Simulation summary

When MnO4Ti (100) in I-4m2 (3.7 Å thick) is calculated with GGA-PBEsol, the total magnetic moment per atom is 0.50 μ_B/atom.
We ran r2SCAN+rVV10 on a Zn atom occupying a Bi lattice site in trirutile Bi2MgO6 (site fraction 1/8) and found that its total spin magnetic moment of the cell is 2.996 μ_B and its largest local magnetic moment (spin contribution) is 0.459 μ_B.
We ran r2SCAN-L on Te substituting for S in CdHg2S2Se in Cmc21 (1 in 12) and found that its theoretical energy of the lowest unoccupied state relative to the highest occupied state is 0.084 eV.
When CuHfTi in P4/nmm is calculated with GGA-PBEsol, the heat of formation is -0.14 eV/atom.
We ran vdW-DF-cx on a Sn atom occupying a Bi lattice site in BiKO2 in C2/c (site fraction 1/8) (remark: doubtful: it includes the strain energy of another functional's geometry) and found that its substitution energy is 0.05 eV.
We ran GGA-PBEsol on Pt2TiZn2 (001) in C2/m (8.8 Å thick) and found that its electronic density of states near the Fermi level (within about 0.2 eV) is 0.544 states/eV per atom.
When H5La2 in I41/amd is calculated with MS1, the electronic density of states near the Fermi level (within about 0.4 eV) is 0.165 states/eV per atom.
When the (100) surface of In2AlAs3 in C2 (18.9 Å film) is calculated with SOGGA, the valence band maximum below the vacuum level is 4.96 eV.
When a Ti atom occupying a U lattice site in Cu4PdU in F-43m (doped with 25% titanium) is calculated with GGA-PBEsol, the theoretical energy of the lowest unoccupied state relative to the highest occupied state is 0.000 eV.
When Br6SnZr in C2/m is calculated with GLLB-SC (remark: doubtful), the conduction-band effective mass is 1.31 m_0.
We ran HSE on Mo2NbPt (110) in Ama2 (4.1 Å thick) (remark: doubtful) and found that its electronic density of states near the Fermi level (within about 0.2 eV) is 0.749 states/eV per atom.
We ran GGA-PBEsol on MoN2Ta (11-20) in P-6m2 (4.3 Å thick) and found that its electronic density of states near the Fermi level (within about 0.2 eV) is 0.615 states/eV per atom.
We ran PBEsol+DMFT on a neutral native Bi interstitial in BiCl6CsMn in P312 (simulation box of 27 atoms) and found that its largest long-lived d-shell local moment in the paramagnetic state is 4.853 μ_B and its largest instantaneous d-shell magnetic moment is 4.867 μ_B.
We ran HSE on InPd8 (110) in I4/mmm (5.9 Å thick) and found that its theoretical band gap is 0.00 eV.
When a neutral Zn vacancy defect (3-fold site) in Ba3Si4Zn4 in Immm (33-atom supercell, elemental reference states) is calculated with r²SCAN, the E_form is 1.32 eV.
When ScInLa2Se6 in Pm is calculated with revM11, the theoretical band gap is 5.97 eV.
When the (010) surface of TiNbAl6 in C2/m (5.7 Å film) is calculated with r²SCAN, the E_vac − EF is 4.42 eV.
When As2Co2CuO8 (001) in P-1 (6.2 Å thick) is calculated with HISS, the total magnetic moment per atom is 0.54 μ_B/atom.
We ran optB88-vdW on a neutral Fe vacancy defect (3-fold site) in B2Fe6Si in Immm (simulation box of 36 atoms) and found that its electronic density of states near the Fermi level (within about 0.4 eV) is 1.043 states/eV per atom, its spin polarisation in the vicinity of the Fermi level is -14.35 %, its total spin magnetic moment of the cell is 30.37 μ_B and its largest local magnetic moment (spin contribution) is 1.733 μ_B.
When CaGa2O4 in Fd-3m is calculated with OFR2, the theoretical largest energy gap near the Fermi level is 2.865 eV and the theoretical energy of the lowest unoccupied state relative to the highest occupied state is 2.865 eV.
We ran GGA-PBEsol on AlRbSe2 in Ama2 and found that its average volume per atom is 34.7 Å³/atom.
We ran r²SCAN on a vanadium atom occupying a Mo lattice site in Chevrel-phase Mo3Te4 (site fraction 1/12) and found that its substitution energy is 0.03 eV.
We ran PET-OMat-S (machine-learned potential) on Ge2HfTa2Ti in I4mm (remark: without LO-TO splitting) and found that its maximum zone-center phonon frequency (no LO-TO splitting) is 237 cm⁻¹.
When AgMgSr2 (110) in P4/mmm (11.1 Å thick) is calculated with PET-OMat-S (machine-learned potential), the γ_surf is 0.39 J/m^2.
We ran HSE on LaPt2Zn2 in I4/mmm and found that its heat of formation is -0.92 eV/atom.
We ran optPBE-vdW on Ba2Cu3O5 (100) in Cmmm (7.9 Å thick) and found that its E_vac − EF is 4.22 eV.
We ran r2SCAN+D3(BJ) on Ga3InSSe3 in Pm and found that its average volume per atom is 25.0 Å³/atom.
When a Sc atom occupying a Ti lattice site in Co3NiTi2 in R-3m (site fraction 1/8) is calculated with HSE (remark: doubtful: it includes the strain energy of another functional's geometry), the substitution energy is -10.17 eV.
When a neutral Hg vacancy (site 1 of 3) in Hg4Se3Te in Pmn21 (32-atom cell) is calculated with sX-LDA, the largest local magnetic moment (spin contribution) is 0.141 μ_B.
We ran r²SCAN on a neutral O vacancy defect (site 1 of 4) in Cd3LiO4Rb in Cm (27-atom supercell, elemental reference states) and found that its E_form is 3.18 eV.
We ran r2SCAN+rVV10 on LaAgW2O8 in I-4 (remark: doubtful: it includes the strain energy of another functional's geometry) and found that its heat of formation is -2.50 eV/atom.
We ran r²SCAN on AlHfRh (100) in Pnma (12.6 Å thick) and found that its mean distance to the closest neighbouring atom is 2.528 Å, its film thickness measured between the outermost atomic centers is 11.67 Å and its shortest interatomic contact is 2.452 Å.